removal of one neutral bromine atom from gaseous SiFBr2I⁻ to leave SiFBrI⁻; ωB97M-V//ωB97X-D3(BJ) (remark: not checked against measurements); E_diss at 0 K: 2.00 eV
O1 Ti6 (P-31c); rev-vdW-DF2 (remark: not checked against measurements); harmonic-phonon reaction enthalpy for formation from solid Ti and O2 gas (298 K, 1 bar): -0.871 eV atom⁻¹
amorphous In-Ga-Zn-O (In:Ga:Zn = 3:2:1), O atom (bonded to 2 In and 1 Ga; 3.80 Å from the defect) at interstitial H (charge -1; as a hydroxyl; nearest metals Zn at 2.5 Å, Ga at 2.5 Å, In at 2.7 Å, In at 2.8 Å and Ga at 3.0 Å); r2SCAN (remark: such values missed their lab check; a learned potential made the glass; metals trap two of the electrons, and in HSE06 such forms are almost never as stable as charge +1); ¹⁷O QCC (C_Q): 5.27 MHz; EFG asymmetry parameter η: 0.39
alpha-Al2O3 (R-3c), Si on Al's site next to interstitial O, charge +1, atom: Al with 6 O at 1.83 to 2.25 Å, 2.9 Å from the defect; r2SCAN ΔSCF (remark: such values missed their lab check, which had only other elements); Al 2p BE shift vs. pristine crystal: 0.57 eV; initial-state component of the aluminum 2p XPS chemical shift, referenced to the defect-free host: 0.57 eV; final-state contribution to the Al 2p core-level shift relative to the perfect crystal: 0.00 eV
first intermediate in the wet etching of silicon nitride by H2PO4⁻(aq), modeled as Si-N bond breaking in the Si(NH2)2(OH)-NHSiH3 cluster, 3 further explicit waters, etchant at 1 mol/L, associative path; at this point: adduct; ωB97M-V/SMD//B3LYP-D4; Si–N(leaving group) Wiberg bond index: 0.75; IAO partial charge of the central Si: 1.76 e; IAO charge q(N) of the leaving atom: -1.18 e
single Ta dopant replacing a host atom 2.1 Å under the Ru(0001) surface; BEEF-vdW on rescaled rev-vdW-DF2 geometries (remark: the same calculation in rev-vdW-DF2 missed its lab check on pure metals); energy to replace one ruthenium atom with tantalum using the elemental solids as reservoirs: -1.17 eV; segregation energy E_seg with respect to the same type of site at a depth of 4.2 Å (negative if this site is favoured): -0.49 eV
amorphous InGaZnO4 quenched at 270 K/ps, O atom (bonded to 1 In and 3 Zn at 2.01 to 2.19 Å), undefected host, quenched structure no. 5; LAK on r2SCAN geometries (remark: such values missed their lab check; a learned potential made the glass); ¹⁷O QCC (C_Q): -2.13 MHz
Ag in place of one Co atom 4.0 Å below the ferromagnetic Co(0001) surface; rev-vdW-DF2; signed vertical distance of Ag above the clean slab's top atoms: -3.91 Å; off-center displacement of Ag: 0.06 Å; Ag–Co nearest-neighbour distance: 2.53 Å; q_Bader(Ag): -0.28 e; change in the slab's magnetic moment: -1.6 μB; Δr_max (host atoms): 0.13 Å
GaCl3 adsorbed on Si(100)-(2×1), with one Cl on each dimer atom, coverage 0.85 per nm², intact; rev-vdW-DF2//r2SCAN+rVV10 (remark: not checked against measurements; counts from the monomer, though the vapour can be largely dimers); adsorbate binding energy Eb (more negative = stronger binding): -0.34 eV
oxygen vacancy near the a-SiO2/a-InGaZnO4 interface (model 2), 1.8 Å into the amorphous SiO2 from interface 1, total charge 0, reaction: Si-Si + H2O → Si-OH + H-Si; RPBE (remark: one path at one site in one model; the bonds that change differ from those named; may include a change elsewhere in the stack; not checked against measurements); energy change of the reaction (products minus reactants): -1.40 eV
β-Si3N4 (P63/m), Ge on Si's site next to interstitial H, charge -1, atom: N with 1 H at 1.01 Å and 2 Si at 1.69 Å, 1.0 Å from the defect; PBEsol ΔSCF on r2SCAN geometries (remark: such values missed their lab check); N 1s binding energy shift with respect to the corresponding site in the pristine bulk: -0.67 eV; N 1s core-level binding energy shift relative to the average over N sites in the perfect crystal: -0.96 eV
an isolated pair of neutral V and Re atoms, lowest electronic state found, relative to the separate atoms; scalar-relativistic MP2 (remark: not checked against measurements; lacks spin-orbit coupling, which matters here; far from CCSD(T), as second order isn't enough); V(r = 1.2 Å): 33.54 eV; V(r = 1.3 Å): 13.83 eV; V(r = 1.4 Å): 1.762 eV; V(r = 1.5 Å): -5.415 eV; V(r = 1.6 Å): -9.267 eV
one excess H2O in molecular or dissociated (2 OH) form in a-InGaZnO (In/Ga/Zn = 3/1/1), at a site beside a void where it rests at charge 0 as two hydroxyls, with O bonded to In at 2.15 Å, In at 2.18 Å, Zn at 2.24 Å, and O bonded to In at 2.12 Å, In at 2.29 Å, Fermi level at the conduction band minimum, against water vapour; HSE06 (relaxed in HSE06) (remark: a learned potential made the glass; not checked against measurements, and a related check on crystals missed; without dispersion; one site in one model); defect formation energy E^f[X^q] for q = 0: -1.13 eV
aqueous cleavage of the B-O bond of [B(OH)3-OSiH3]⁻ (a cluster model of borosilicate glass) by water, 3 further explicit waters, in pure water, dissociative path; r2SCAN-D4/SMD//B3LYP-D4 (remark: this method missed its lab check); overall free-energy barrier ΔG‡ (25 °C, largest climb from the reactants or any earlier minimum): 34.8 kJ/mol; log10 of the Eyring rate constant per bond (s⁻¹) in pure water at 25 °C: 6.7
single gas-phase pair of neutral Si and Cl atoms, classical trajectories on the repulsive branch of the lowest potential curve found, at the stated c.m. energy; scalar-relativistic MP2 (remark: not checked against measurements); cross section for momentum transfer at an energy of 100 eV: 3.16 Å²; cross section for momentum transfer at an energy of 300 eV: 1.67 Å²; cross section for momentum transfer at an energy of 1000 eV: 0.744 Å²; cross section for momentum transfer at an energy of 3000 eV: 0.310 Å²
m-ZrO2 (space group P21/c) with substitutional Y at 12.5% and Si at 6.25% of cation sites plus charge-compensating vacancies at 3.12% of O sites, zero stress, one Zr26Y4Si2O62 special quasirandom structure (SQS); HSE06 on r2SCAN+rVV10 geometries (remark: not checked against measurements; the monoclinic phase is strongly distorted); calculated band gap (counting any defect levels): 5.41 eV
La_i in amorphous SiO2, for q = +1, averaged over cells with only the lowest-energy site of each counted; r2SCAN (remark: a learned potential made the glass); q_Bader(La): 2.25 e; total magnetization: 0 μB
aqueous-phase Si–H hydrolysis by H2O in the SiH(SiH3)2-H cluster model of Si, 4 additional explicit water molecules, pure water, associative mechanism; ωB97M-V/SMD//B3LYP-D4 (remark: this method missed its lab check); overall free-energy barrier ΔG‡ (25 °C, largest climb from the reactants or any earlier minimum): 123.9 kJ/mol; log10 of the Eyring rate constant per bond (s⁻¹) in pure water at 25 °C: -8.9
gas-phase reaction VMe4 + H2O → VMe3(OH) + CH4; ωB97M-V//PBE0-D3(BJ) (remark: not checked against measurements; the barrier from the reactants' complex may be much higher); single-step enthalpy barrier at 298 K from separated reactants: 31.1 kJ/mol; ΔG‡ (298 K, 1 bar), one step, relative to separated reactants: 78 kJ/mol; ΔG‡ (500 K, 1 bar), one step, relative to separated reactants: 109 kJ/mol; ΔG‡ (700 K, 1 bar), one step, relative to separated reactants: 141 kJ/mol
Mo2 N1 (I41/amd), interstitial cobalt atom (Co_i); optB86b-vdW on r2SCAN geometries (remark: not checked against measurements; the host's order may not be its lowest; the perfect host can distort, which makes this less sure; a lower, rearranged form of the interstitial may be missing); dissolution energy of Co, referenced to bulk Co: 2.37 eV
monoclinic HfO2 (P21/c), S on O's site, threefold O site, neutral, S relaxed off the site, averaged over directions; PBEsol (partly with r2SCAN force constants) + T-matrix and Boltzmann transport (remark: the same calculation in r2SCAN missed its lab check; the host's anharmonic force constants fit less well than usual); defect concentration giving ΔκL/κL,0 = −10% at 300 K: 6.2e+19 cm^-3
GaAl7N8 (Cm), Cr on Al's site, an ordered alloy, on the 4b site with 4 N neighbours at a mean 1.89 Å; r2SCAN; minimum Cr–N interatomic distance in charge state +3: 1.75 Å; Cr off-site displacement, q = +3: 0.01 Å; minimum Cr–N interatomic distance in charge state +1: 1.87 Å; Cr off-site displacement, q = +1: 0.02 Å; minimum Cr–N interatomic distance in charge state 0: 1.95 Å; Cr off-site displacement, q = 0: 0.06 Å
dissociation of adsorbed BHF2 into adsorbed BF2 and H on Rh(111); harmonic transition-state theory on RPBE//rev-vdW-DF2 (remark: no saddle, as the path falls straight to the products; a reactant or product has no intact minimum); common logarithm of the rate constant of the back reaction in s⁻¹ per site, at 300 °C and unit coverages: 7.5
Cu (Fm-3m), Al-F pair (Al on Cu's site and F on Cu's site), 108-site supercell, pair separation 1.80 Å, lattice-site separation 2.53 Å, 4 common host neighbors; r2SCAN (remark: this method missed its lab check on indium's pairs in Cu and Ag); pair binding energy (positive when binding is favorable): 0.453 eV
tetragonal (P42/nmc) HfO2 doped with 12.5 at.% Ce (cation basis), epitaxially strained to the (001) plane of the polar phase at 0% biaxial strain, in its own lowest-energy orientation, single Hf28Ce4O64 SQS; LDA (remark: not checked against measurements; the tetragonal cell is distorted, and is tetragonal only on average); tr(ε∞)/3: 5.54
B1 N1 (F-43m), P on N's site at the intrinsic stacking fault on (111), q = 0; r2SCAN (remark: not checked against measurements); segregation energy at the site closest to the fault plane (negative = bound): -0.160 eV; Δγ per 1% of sites (dilute random solution estimate): -0.5 mJ/m²
SiH2OCH(CH3)2(ads) → CH3CH(CH3)O(ads) + SiH2(ads) on C49-TiSi2(021) (Si termination, a < c < b); harmonic transition-state theory on r2SCAN+rVV10//rev-vdW-DF2 (remark: the same calculation in rev-vdW-DF2 missed its lab check on barriers); log₁₀ of the forward rate constant kf (s⁻¹) at 200 °C: 9.3; log₁₀ of the forward rate constant kf (s⁻¹) at 300 °C: 9.8; log₁₀ of the forward rate constant kf (s⁻¹) at 400 °C: 10.2; common logarithm of the rate constant of the back reaction in s⁻¹ per site, at 300 °C and unit coverages: 5.1
Ge3≡Ge• dangling bond near the GeO2/Ge(001) interface, 1.5 Å into the Ge from interface 2, total charge +1, reaction: Ge-H + H on an anion → bare Ge + H2; HISS (remark: one path at one site in one model; the reactants have a lower arrangement; not checked against measurements); activation energy of the forward reaction: 1.60 eV
HCl adsorbed on the Si-terminated TiSi(210) surface (b < c < a); r2SCAN+rVV10//rev-vdW-DF2 (remark: the same calculation in rev-vdW-DF2 missed its lab check on binding energies); harmonic Gibbs free energy of adsorption at 10 Pa and 200 °C: 0.50 eV; harmonic Gibbs free energy of adsorption at 10 Pa and 300 °C: 0.71 eV; harmonic Gibbs free energy of adsorption at 10 Pa and 400 °C: 0.90 eV
oxygen vacancy in amorphous In–Ga–Zn–O (In:Ga:Zn = 5:1:3), O-site average, CN(O–In) = 3; r2SCAN (remark: a learned potential made the glass; not checked against measurements); energy relative to the average O site, charge +2: -0.17 eV
the gas-phase dissociation Ti(vinyl)(OMe)3 → Ti(OMe)3 + C2H3; B2GP-PLYP-D3(BJ)//ωB97X-D3(BJ) (remark: not checked against measurements); BDE at 0 K: 2.88 eV
reaction Ru(EtCp)* → Ru(cyclo[C(CHCH3)CHCHCHCH])* + H* on Ru/Si-terminated CsCl-type RuSi(110); rev-vdW-DF2; C-H bond length in the transition state (breaking bond): 1.94 Å; imaginary frequency of the transition state (magnitude, rigid slab): 161 cm-1; net adsorbate charge at the transition state from Bader analysis: -0.44 e; ZPE correction to Ea,fwd: -0.19 eV